Crystal	System	Functional	Remark	QCC C_Q for In-115 [MHz]	Quadrupolar asymmetry
amorphous InGaZnO4	In atom (bonded to 5 O; to 6 O without the defect; 2.53 Å from the defect) at an O vacancy (charge +2; the missing O was bonded to 2 In, 1 Ga and 1 Zn; nearest metals Zn at 2.5 Å, In at 2.5 Å, Ga at 2.7 Å, In at 2.8 Å and Zn at 3.1 Å)	r2SCAN	such values missed their lab check, which had only other elements; a learned potential made the glass	306	0.12